Calculated properties

1. orthorhombic Cu$_2$HgSnSe$_2$Te$_2$ (Fmm2, no. 42): v2-sregTM D(E) averaged from about 0.2 eV below to about 0.2 eV above E$_F$ 0.089 states/eV per atom
2. tetragonal Hf$_4$AlP (I422, no. 97): r2SCAN+D3(BJ) D(E) averaged from about 0.2 eV below to about 0.2 eV above E$_F$ 0.333 states/eV per atom
3. hexagonal Co$_3$Si (P6$_3$/mmc, no. 194), (10$\bar{1}$0) biaxial strain, ε = +2%: DFT-LDA D(E) averaged from about 0.2 eV below to about 0.2 eV above E$_F$ 1.166 states/eV per atom, strain energy E$_s$ 12.74 meV/atom, average in-plane stress (σ$_{xx}$ + σ$_{yy}$)/2 (tensile > 0) 10.35 GPa
4. rhombohedral Ca$_2$Cu$_3$Si (R$\bar{3}$m, no. 166), fixed Ca$_2$Ir$_3$Si cell: MS2 D(E) averaged from about 0.2 eV below to about 0.2 eV above E$_F$ 0.387 states/eV per atom
5. rhombohedral Bi (R-3m), +1.5% uniaxial strain along [1-100]: r2SCAN meta-GGA D(E) averaged from about 0.2 eV below to about 0.2 eV above E$_F$ 0.071 states/eV per atom, strain energy E$_s$ 1.138 meV/atom, longitudinal stress in uniaxial tension (+) or compression (−) 0.683 GPa
6. tetragonal BaPtZn$_2$Ge (I4mm, no. 107): MS0 D(E) averaged from about 0.2 eV below to about 0.2 eV above E$_F$ 0.416 states/eV per atom
7. cubic ScHgZnAl (F$\bar{4}$3m, no. 216), fixed ScAgZnAl cell: rSCAN D(E) averaged from about 0.2 eV below to about 0.2 eV above E$_F$ 0.264 states/eV per atom, mean Fermi speed 5.041 10⁵ m/s
8. MnGaGe (P4/nmm), -3.6% biaxial strain in the (100) plane: r2SCAN+SOC D(E) averaged from about 0.2 eV below to about 0.2 eV above E$_F$ 0.494 states/eV per atom, maximum local spin moment 3.016 Bohr magnetons, maximum absolute local orbital moment 0.015 Bohr magnetons [measured: unstrained MnGaGe (Cu2Sb type, P4/nmm): ordered moment = 1.66 μB (for Mn, M(I) site)]
9. cubic MgCu$_2$Ga (Fm$\bar{3}$m, no. 225): r2SCAN meta-GGA D(E) averaged from about 0.2 eV below to about 0.2 eV above E$_F$ 0.200 states/eV per atom, mean Fermi speed 12.81 10⁵ m/s, G$_{VRH}$ 42.85 GPa, isotropic Young's modulus in the Voigt–Reuss–Hill (VRH) scheme 113.1 GPa, c$_{11}$ 128.4 GPa, c$_{12}$ 92.21 GPa
10. tetragonal Ba$_2$IrZnN (P4/mmm, no. 123), uniaxial strain ε = -2% along [110]: HISS D(E) averaged from about 0.2 eV below to about 0.2 eV above E$_F$ 0.415 states/eV per atom, strain energy E$_s$ 0.975 meV/atom, longitudinal stress in uniaxial tension (+) or compression (−) -0.758 GPa
11. hexagonal CaPtSi$_2$ (P6$_3$/mmc, no. 194): r2SCAN meta-GGA D(E) averaged from about 0.2 eV below to about 0.2 eV above E$_F$ 0.354 states/eV per atom
12. tetragonal ordered Hf$_{0.75}$Ti$_{0.25}$N (P4/mmm, no. 123): rev-vdW-DF2 D(E) averaged from about 0.2 eV below to about 0.2 eV above E$_F$ 0.357 states/eV per atom
13. 1T-SiTe$_2$ (P$\bar{3}$m1, no. 164): HSE06 hybrid DFT (remark: doubtful) D(E) averaged from about 0.2 eV below to about 0.2 eV above E$_F$ 0.304 states/eV per atom, mean Fermi speed 6.148 10⁵ m/s
14. rhombohedral HfNb$_2$MoO$_6$ (R3, no. 146): MS-PBEl D(E) averaged from about 0.2 eV below to about 0.2 eV above E$_F$ 0.840 states/eV per atom, maximum local spin moment 0.000 Bohr magnetons
15. WRh4 (I4/m), on the lattice of CrRh4: r2SCAN meta-GGA D(E) averaged from about 0.2 eV below to about 0.2 eV above E$_F$ 1.102 states/eV per atom
16. omega-phase Nb, uniaxial strain ε = +3% along [1$\bar{1}$00]: DFT-LDA D(E) averaged from about 0.2 eV below to about 0.2 eV above E$_F$ 0.926 states/eV per atom, mean Fermi speed 4.535 10⁵ m/s, strain energy E$_s$ 8.480 meV/atom, longitudinal stress in uniaxial tension (+) or compression (−) 4.668 GPa